When Mg₅CBi₂ (Pnma) is calculated with r2SCAN+rVV10, the crystal density is 5.39 g/cm^3, the decomposition energy (negative if stable) is 54 meV per atom, the atomization energy per atom is 2.88 eV atom⁻¹ and the density of states at the Fermi energy is 0.01 per eV per atom. We ran DFT (r2SCAN) on Pt₂BaO₅ (P3̄m1) and found that its enthalpy of formation is -1.26 eV atom⁻¹. When Au₂PdV₂ (C2/m) is calculated with DFT (r2SCAN), the crystal density is 12.68 g/cm^3, the decomposition energy (negative if stable) is 32 meV per atom, the atomization energy per atom is 4.24 eV atom⁻¹ and the density of states at the Fermi energy is 0.48 per eV per atom. We ran r2SCAN+rVV10 on CrInZn₂S₅ (P6₃/mmc) (remark: the magnetic order is undecided) and found that its net magnetic moment μ is 0.33 μB/atom. We ran r2SCAN+rVV10 on ScCuSrSe₃ (Cmcm) and found that its crystal density is 5.36 g/cm^3, its decomposition energy (negative if stable) is -33 meV per atom and its atomization energy per atom is 4.77 eV atom⁻¹. We ran DFT (r2SCAN) on NbAg₂O₃ (P3̄) and found that its atomic volume is 14.6 Å3/atom. We ran PET-OMat, harmonic, on a structure that the potential relaxed and DFT didn't on ErYO₆Se (Cc) and found that its lowest Γ-point optical phonon frequency from a machine-learned potential (negative if imaginary) is 73 cm^-1, its highest Γ-point phonon frequency without LO-TO splitting (machine-learning potential) is 842 cm^-1, its minimum phonon frequency over cell-doubling q-points with a machine-learned interatomic potential (negative values denote imaginary frequencies) is 43 cm^-1, its most negative phonon frequency (MLIP, 0 if no imaginary modes) is 0 cm^-1, its upper limit of the phonon spectrum predicted by an ML potential is 863 cm^-1 and its ⟨ω_ph⟩ (ML potential) is 346 cm^-1. We ran r2SCAN+DMFT at 600 K on VNbSrKO₆ (Fddd) (double counting: following, bands: r2scan, kelvin: 600) and found that its share of the density of states projected onto magnetic ions at the poorer gap edge in dynamical mean-field theory (0 if there is no gap or a wide band sets it) is 0.00 %.